Q: What does r²SCAN+U give for V4O7F5 (P1)?
A: The elastic modulus c44 is 53.7 GPa, the elastic modulus c55 is 58.2 GPa, the elastic modulus c66 is 35.5 GPa, the elastic modulus c14 is 22.8 GPa, the elastic modulus c15 is 2.8 GPa and the elastic modulus c16 is -3.3 GPa.

Q: What does r²SCAN give for Mn12Ge5 (R32, #155)?
A: The elastic modulus c11 is 130 GPa, the elastic modulus c12 is 58.5 GPa, the elastic modulus c13 is 43.9 GPa, the elastic modulus c33 is 103 GPa, the elastic modulus c44 is 51.2 GPa and the elastic modulus c14 is 8.1 GPa.

Task: estimate the r²SCAN result for Ge2ON2 (Imm2, #44).
Answer: elastic modulus c11 354 GPa, elastic modulus c12 1.7 GPa, elastic modulus c13 45.1 GPa, elastic modulus c22 178 GPa, elastic modulus c23 41.4 GPa and elastic modulus c33 109 GPa

Task: estimate the r²SCAN result for Zn2NiCo (I4/mmm, #139).
Answer: elastic modulus c11 230 GPa, elastic modulus c12 95.2 GPa, elastic modulus c13 142 GPa, elastic modulus c33 163 GPa, elastic modulus c44 119 GPa and elastic modulus c66 66.1 GPa

Q: What does r²SCAN give for GaAuCu6 (P-6m2, #187)?
A: The elastic modulus c11 is 229 GPa, the elastic modulus c12 is 131 GPa, the elastic modulus c13 is 106 GPa, the elastic modulus c33 is 251 GPa and the elastic modulus c44 is 39.3 GPa.

Q: What does r²SCAN give for Y2IrAl (P21/m)?
A: The elastic modulus c11 is 115 GPa, the elastic modulus c12 is 59.6 GPa, the elastic modulus c13 is 50.9 GPa, the elastic modulus c22 is 122 GPa, the elastic modulus c23 is 76.9 GPa and the elastic modulus c33 is 98.5 GPa.

Q: What does r²SCAN give for Al2CuLa (Cmcm, #63)?
A: The elastic modulus c44 is 61.3 GPa, the elastic modulus c55 is 42.9 GPa and the elastic modulus c66 is 54.0 GPa.

Task: estimate the r²SCAN result for La2Si3O9 (C2/m).
Answer: elastic modulus c11 357 GPa, elastic modulus c12 127 GPa, elastic modulus c13 128 GPa, elastic modulus c22 300 GPa, elastic modulus c23 104 GPa and elastic modulus c33 210 GPa